CaY2O4 in #227 was studied in r2SCAN meta-GGA, where its bulk modulus equals 120 GPa.
La4Zr3O12 in #2 was studied in r2SCAN meta-GGA, where its bulk modulus equals 144 GPa.
Within r2SCAN meta-GGA, Sc4NTe3 in Cmmm is found to have a bulk modulus of 76.4 GPa.
Al2Si2O7 in #12 was studied in r2SCAN meta-GGA, where its bulk modulus equals 183 GPa.
Within r2SCAN meta-GGA, CaZrTi2O7 in #2 is found to have a bulk modulus of 172 GPa.
Pt2O3F2 in P-1 was studied in r2SCAN meta-GGA, where its bulk modulus equals 132 GPa.
K3Sm(PO4)2 in #11 was studied in r2SCAN meta-GGA, where its bulk modulus equals 57.6 GPa.
MgGaAlTe2Se2 in C2 was studied in r²SCAN+rVV10, where its bulk modulus equals 36.3 GPa.
Within r2SCAN meta-GGA, Cd2Nb2O7 in Fd-3m is found to have a bulk modulus of 166 GPa.
Within r²SCAN+rVV10, In2ZrF6 in #12 is found to have a bulk modulus of 16.9 GPa.
Within r2SCAN meta-GGA, Ba8Pt4Sc3O18 in Pm-3m is found to have a bulk modulus of 114 GPa.
Cd2OS in #8 was studied in r2SCAN meta-GGA, where its bulk modulus equals 64.0 GPa.
LaBiO3 in #14 was studied in r2SCAN meta-GGA, where its bulk modulus equals 41.9 GPa.
Ag2Ta4O11 in #167 was studied in r2SCAN meta-GGA, where its bulk modulus equals 187 GPa.
Ba2BiInO6 in #201 was studied in r2SCAN meta-GGA, where its bulk modulus equals 130 GPa.
AuPS4 in #2 was studied in r²SCAN+rVV10, where its bulk modulus equals 8.9 GPa.
Ga4Sb2O9 in #55 was studied in r2SCAN meta-GGA, where its bulk modulus equals 106 GPa.
AlTa3(PO4)6 in #146 was studied in r2SCAN meta-GGA, where its bulk modulus equals 84.7 GPa.
Within r2SCAN meta-GGA, AlVMoO7 in #62 is found to have a bulk modulus of 84.4 GPa.
Within r2SCAN meta-GGA, Ca5(AsO4)3(O2) in #176 is found to have a bulk modulus of 67.7 GPa.
YCoS3 in #62 was studied in r2SCAN meta-GGA, where its bulk modulus equals 96.6 GPa.
Within r2SCAN meta-GGA, BiPtO3 in #11 is found to have a bulk modulus of 148 GPa.
Within r²SCAN+rVV10, BaZrAs in #129 is found to have a bulk modulus of 20.8 GPa.
Within r²SCAN+rVV10, Cs2SrCdSb2 in #26 is found to have a bulk modulus of 22.9 GPa.